InGa3S4 (space group P3m1), Cl substituting for S (site 1 of 4), 25% Cl by BLYP+D3(BJ) -> computed ε(lowest unoccupied) − ε(highest occupied) 0.000 eV